Calculated properties

diamond cubic Si in Fd-3m, Ni on Si's site, charge -1, spin 1/2, about Cs symmetry, nucleus: Ni with 4 Si at 2.23 to 2.27 Å, part of the defect and with the most spin / PBEsol on HSE06 geometries (remark: not the lowest state that a search found; the ground state is unsure) / net spin on the atom (in its Voronoi cell): 0.284 electrons
monoclinic HfO2, Mg_Hf-v_O, charge +1, spin 1/2, on the O site with 3 Hf at a mean 2.08 Å, about C1 symmetry, nucleus: Hf with 7 O at 2.04 to 2.26 Å, 4.62 Å from the atom with the most spin / PBEsol on HSE06 geometries (remark: this charge is never the stable one) / net spin on the atom (in its Voronoi cell): 0.002 electrons
α-quartz SiO2, point defect Cu_i, charge +2, spin 1/2, about C1 symmetry, nucleus: Cu with 4 O at 1.89 to 2.26 Å, part of the defect and with the most spin / DD-PBE0 on HSE06 geometries / net spin on the atom (in its Voronoi cell): 0.853 electrons
4H-SiC, P_Si-O_i, 4H polytype, charge 0, spin 1/2, on the hexagonal site of Si, about Cs symmetry, nucleus: C with 4 Si at 1.88 to 1.89 Å, 4.43 Å from the atom with the most spin, mean of 2 alike / r²SCAN on HSE06 geometries (remark: this charge is never the stable one) / net spin on the atom (in its Voronoi cell): 0.011 electrons
β-Si3N4 in P63/m, As on N's site, charge -3, spin 1/2, on the N site with 3 Si at a mean 1.74 Å, about C1 symmetry, nucleus: Si with 4 N at 1.71 to 1.75 Å, 3.44 Å from the atom with the most spin / HSE06 hybrid DFT (remark: this charge is never the stable one) / net spin on the atom (in its Voronoi cell): 0.007 electrons / net s spin on the atom (in its PAW sphere): 0.001 electrons / net p spin on the atom (in its PAW sphere): 0.003 electrons / net d spin on the atom (in its PAW sphere): 0.001 electrons